First-principles data

[HSE06 at r2SCAN's lattice] zinc blende Si₀.₅Ge₀.₅ (#216), O–F defect pair (Oᵢ–Fᵢ), an ordered alloy, charge +1, Cs symmetry, local vibrational mode: the 2nd highest of 5, mainly a stretch of Si-F: harmonic frequency calculated in the 64-atom host supercell with one k-point = 694 1/cm
[rev-vdW-DF2] bare Mo(110), band of the umbrella of CH3 bonded to Si (one mode per cell) at the reacting site before the step F* + SiMe3* → SiMe3F (earlier: SiMe3F dissociates at its bond to F), 1.1 nm² cell (remark: such values missed their lab check in r2SCAN+rVV10): harmonic frequency = 1209 1/cm
[r2SCAN+rVV10] α-cristobalite SiO2(101) with 4.9 single silanols per nm², band of the O-H stretch of OH bonded to Si (one mode per cell) at the reacting site before the step O-SiMe3* + SiH(NMe2)3 → O-SiH(NMe2)2* + SiMe3(NMe2) (earlier: SiMe3(NMe2) binds at O-H and loses NMe2 as HNMe2), 1.6 nm² cell (remark: such values missed their lab check in r2SCAN+rVV10): harmonic frequency = 3783 1/cm, band position with Morse anharmonic correction = 3595 1/cm, harmonic frequency with H replaced by D = 2755 1/cm
[PBEsol at r2SCAN's lattice] cubic scandia (#206), H–F defect pair (Hᵢ–F_{O}), charge 0, C1 symmetry, local vibrational mode: the 2nd highest of 3: harmonic frequency calculated in the 80-atom host supercell with one k-point = 1215 1/cm
[GGA-PBEsol] clean W(110), band of the rock of CH2 bonded to C and Ru (mixed with the rock of CH3 bonded to C; twist of CH2 bonded to C and Ru; the lower in wavenumber of 2 such; one mode per cell) at the reacting site after the step Ru(dmbd)(CO)3 → Ru(dmbd)(CO)2* + CO* (dmbd = 2,3-dimethylbutadiene), simulation cell of 1.1 nm² (remark: such values missed their lab check in r2SCAN+rVV10; the product may have lower forms): harmonic frequency = 951 1/cm
[rev-vdW-DF2] amorphous InGaZnO₄ with a surface OH density of 6.9 nm⁻², band of the symmetric Si-Cl stretch of Cl bonded to Si (mixed with the skeletal bend at Si bonded to two Cl, O and Si; the 3rd highest in wavenumber of 3 such; one mode per cell) at the reacting site before the step O-H* + O-Si(SiCl3)Cl2* → (O)2Si(SiCl3)Cl* + HCl (earlier: Si2Cl6 binds at O-H and loses Cl as HCl; SiCl3 = trichlorosilyl), simulation cell of 1.2 nm² (remark: such values missed their lab check in r2SCAN+rVV10; one small patch, and a learned potential made the glass): harmonic frequency = 354 1/cm
[RPBE] diamond-cubic germanium, C–Al defect pair (C_{Ge}–Al_{Ge}), at the measured lattice, charge -1, C3v symmetry, local vibrational mode: the 2nd highest of 4, 2-fold degenerate: harmonic frequency calculated in the 64-atom host supercell with one k-point = 528 1/cm
[r2SCAN+rVV10] hydroxylated hexagonal La₂O₃(0001) surface with 10.0 OH/nm², band of the skeletal bend at La bonded to eight O (mixed with the Hf-O stretch of OH bonded to Hf and two La; bend of OH bonded to three La; one mode per cell) at the reacting site after the step O-H* + HfCl4 → O-HfCl3* + HCl, simulation cell of 1.2 nm² (remark: such values missed their lab check in r2SCAN+rVV10; one of several forms of this termination; the product may have lower forms): harmonic frequency = 470 1/cm
[rev-vdW-DF2] α-Al₂O₃(0001) (hydroxylated, bridging OH: 15.3 nm⁻²), band of the symmetric Al-O stretch of O bonded to three Al (mixed with the rock of CH3 bonded to Al; one mode per cell) at the reacting site after the step O-SiMe3* + AlMe3 → O-AlMe2* + SiMe4 (earlier: SiMe3(NMe2) binds at O-H and loses NMe2 as HNMe2), simulation cell of 1.4 nm² (remark: such values missed their lab check in r2SCAN+rVV10; the product may have lower forms; less sure, as it couples to atoms that were held): harmonic frequency = 606 1/cm
[PBEsol at r2SCAN's lattice] ZB indium phosphide, vacancy–Si defect pair (v_{In}–Si_{In}), charge -1, C1 symmetry, local vibrational mode: the 3rd highest of 7: harmonic frequency calculated in the 64-atom host supercell with one k-point = 382 1/cm
[RPBE at r2SCAN's lattice] carbon (#227), H–Be defect pair (Hᵢ–Be_{C}), charge 0, Cs symmetry, local vibrational mode: the 3rd highest of 3 (remark: may depend on the cell's size and k-points): harmonic vibrational frequency = 1355 1/cm
[GGA-PBEsol] amorphous Si₃N₄ with 4.3 NH₂/nm² and 4.3 NH/nm², band of the Si-N stretch of NH2 bonded to Si (the lower in wavenumber of 2 such; 2 modes per cell) at the reacting site after the step N-H* + SiMe3(NMe2) → N-SiMe3* + HNMe2, simulation cell of 1.2 nm² (remark: such values missed their lab check in r2SCAN+rVV10; one small patch, and a learned potential made the glass; the product may have lower forms): intensity-weighted average harmonic wavenumber = 786 1/cm
[rev-vdW-DF2] monoclinic HfO₂(001) surface after amination, with 3.8 bridging NH₂ per nm² and 3.8 bridging OH per nm², band of the bend of OH bonded to two Hf (the higher in wavenumber of 2 such; 3 modes per cell) at the reacting site before the step N-H* + HfCl4 → N-HfCl3* + HCl, simulation cell of 1.1 nm² (remark: such values missed their lab check in r2SCAN+rVV10): intensity-weighted average harmonic wavenumber = 1199 1/cm
[HSE] 2H-molybdenum disulphide, vacancy–N defect pair (v_{S}–N_{S}), 2H polytype, at the measured lattice, charge 0, Cs but nearly C3v symmetry, local vibrational mode: the 2nd highest of 3: harmonic vibrational frequency = 687 1/cm
[HSE06 at r2SCAN's lattice] zincite (zinc oxide), S dopant on an O site (S_{O}), charge 0, C3v symmetry, local vibrational mode: the highest of 2, 2-fold degenerate, in a phonon gap (remark: its lab check passed, but had no case like this): harmonic vibrational frequency = 368 1/cm
[r2SCAN+rVV10] clean Al(111), band of the symmetric Al-Mo stretch of Mo bonded to four Al, two Cl and O (mixed with the motion of the slab's own bonds; Mo-Cl stretch of Cl bonded to Mo; one mode per cell) at the reacting site after the step MoO2Cl2 → MoOCl2* + O*, simulation cell of 1.1 nm² (remark: such values missed their lab check in r2SCAN+rVV10; the product may have lower forms; less sure, as it couples to atoms that were held): harmonic frequency = 354 1/cm
[RPBE at r2SCAN's lattice] 4H-silicon carbide, Be dopant on a Si site (Be_{Si}), 4H polytype, charge -2, C3v symmetry, local vibrational mode: the highest of 3, mostly of atoms other than the defect's Be, in a phonon gap (remark: its lab check passed, but had no case like this): harmonic vibrational frequency = 693 1/cm
[rev-vdW-DF2] fully passivated Si(100)-2×1 with one NH₂ on each dimer atom along one side of the row and one H on each along the other, band of the N-C stretch of CH2 bonded to C and N (mixed with the N-C stretch of CH3 bonded to N; the higher in wavenumber of 2 such; 3 modes per cell) at the reacting site after the step N-H* + Hf(NEtMe)4 → N-Hf(NEtMe)3* + HNEtMe, simulation cell of 1.2 nm² (remark: the product may have lower forms): intensity-weighted average harmonic wavenumber = 1147 1/cm
[r2SCAN+rVV10] clean Si₀.₂₅Ge₀.₇₅(001)-2×1, band of the antisymmetric B-H stretch of BH2 bonded to Si (one mode per cell) at the reacting site after the step BH3(g) → BH2* + H* (at the two atoms of one dimer (bare Si and bare Si)), simulation cell of 2.5 nm² (remark: the product may have lower forms): harmonic frequency = 2650 1/cm, band position with Morse anharmonic correction = 2550 1/cm, harmonic frequency with H replaced by D = 1982 1/cm
[r²SCAN] cubic boron arsenide, H–Si defect pair (Hᵢ–Si_{As}), charge 0, Cs symmetry, local vibrational mode: the highest of 9, mainly a stretch of B-H (remark: rough, as the stretch pulls hard on its neighbours): harmonic vibrational frequency = 2602 1/cm, harmonic frequency calculated in the 64-atom host supercell with one k-point = 2620 1/cm, harmonic frequency with the defect's H replaced by D = 1876 1/cm, harmonic local vibrational mode (LVM) frequency with B-10 instead of B-11 at a site 1.22 Å away from the defect's H atom = 2607 1/cm
[rev-vdW-DF2] clean Rh(111), band of the antisymmetric deformation of CH3 bonded to two Rh (the higher in wavenumber of 2 such; one mode per cell) at the reacting site after the step OMe* → O* + CH3* (earlier: OMe is adsorbed alone), simulation cell of 1.0 nm² (remark: such values missed their lab check in r2SCAN+rVV10; the product may have lower forms): harmonic frequency = 1383 1/cm
[rev-vdW-DF2] bare Cu(111), band of the bend of CH bonded to two C (mixed with the bend of CH bonded to two C and Ru; bend of CH bonded to two C and Cu; one mode per cell) at the reacting site after the step RuCp2 → Ru(C5H5)* + C5H5*, 0.9 nm² cell (remark: such values missed their lab check in r2SCAN+rVV10; the product may have lower forms): harmonic frequency = 838 1/cm
[r²SCAN] cubic indium(III) oxide, Ga–C defect pair (Ga_{In}–C_{O}), charge +4, C1 symmetry, further mode above the host's phonon bands: the 3rd highest of 5 calculated, largest on an O with 4 In as neighbours (remark: the defect has a further local mode, which wasn't calculated): harmonic vibrational frequency = 667 1/cm
[rev-vdW-DF2] (101̄0) surface of AlN with one OH group bonded to each outermost aluminum and one hydrogen atom to each outermost nitrogen, band of the rock of CH3 bonded to Si (mixed with the bend of OH bonded to Al; the higher in wavenumber of 2 such; 4 modes per cell) at the reacting site after the step O-H* + SiMe3(NMe2) → O-SiMe3* + HNMe2, simulation cell of 0.9 nm² (remark: the product may have lower forms): intensity-weighted average harmonic wavenumber = 842 1/cm
[r²SCAN] zinc blende gallium arsenide, H–B defect pair (Hᵢ–B_{Ga}), charge -1, C3v symmetry, local vibrational mode: the highest of 4, mainly a stretch of B-H: harmonic vibrational frequency = 2454 1/cm, harmonic frequency calculated in the 64-atom host supercell with one k-point = 2449 1/cm, harmonic frequency with the defect's H replaced by D = 1803 1/cm, ω_harm (defect B: ¹¹B → ¹⁰B) = 2463 1/cm
[rev-vdW-DF2] (101̄0) surface of GaN with one NH₂ group bonded to each outermost gallium and one hydrogen atom to each outermost nitrogen, band of the Ga-N stretch of NH2 bonded to Ga (mixed with the antisymmetric Ga-N stretch of NH bonded to three Ga; 6 modes per cell), simulation cell of 1.0 nm²: intensity-weighted average harmonic wavenumber = 593 1/cm
[rev-vdW-DF2] clean Ru(0001), band of the skeletal bend at CH bonded to two C and Ru (mixed with the skeletal bend at Ru bonded to two C and 9 Ru; bend of CH bonded to two C and Ru; the higher in wavenumber of 2 such; one mode per cell) at the reacting site before the step C5H5* → C5H4* + H* (earlier: Cp is adsorbed alone), simulation cell of 1.0 nm² (remark: such values missed their lab check in r2SCAN+rVV10): harmonic frequency = 748 1/cm
[rev-vdW-DF2] clean Ir(111), band of the symmetric C-H stretch of CH3 bonded to Pt (2 modes per cell) at the reacting site after the step Pt(MeCp)Me3 → Pt(MeCp)Me2* + Me*, simulation cell of 1.0 nm² (remark: such values missed their lab check in r2SCAN+rVV10; other bonds also changed, which the equation doesn't show; the product may have lower forms): intensity-weighted average harmonic wavenumber = 2920 1/cm
[HSE06 at r2SCAN's lattice] cubic yttria, O–Hf defect pair (Oᵢ–Hf_{Y}), charge -2, C1 symmetry, local vibrational mode: the highest of 3, mainly a stretch of Hf-O (remark: its lab check passed, but had no case like this): harmonic vibrational frequency = 687 1/cm
[RPBE at r2SCAN's lattice] CuAu-I ordered In₀.₅Ga₀.₅As (#115), vacancy–Si defect pair (v_{In}–Si_{In}), In and Ga in alternate (001) planes (the real alloy is mostly random), charge -1, Cs symmetry, local vibrational mode: the 2nd highest of 3: harmonic frequency calculated in the 64-atom host supercell with one k-point = 337 1/cm
[RPBE at r2SCAN's lattice] ordered Hf₀.₅Zr₀.₅O₂ (#7), Y–N defect pair (Y_{Hf}–N_{O}), polar orthorhombic phase, Hf and Zr in alternate (001) planes, charge +2, at a 3-fold site of O, C1 symmetry, local vibrational mode: the only one (remark: its lab check passed, but had no case like this): harmonic vibrational frequency = 914 1/cm
[r²SCAN] rutile SnO2 (P42/mnm), Al on Sn's site next to N on O's site, charge +4, C1 symmetry, local vibrational mode: the 3rd highest of 6 found about its light atoms, mainly a stretch of O-Al (remark: its lab check passed, but had no case like this; the defect has a further local mode, which wasn't calculated): harmonic vibrational frequency = 862 1/cm, harmonic LVM frequency with one ¹⁶O located 1.72 Å from the defect Al replaced by ¹⁸O = 837 1/cm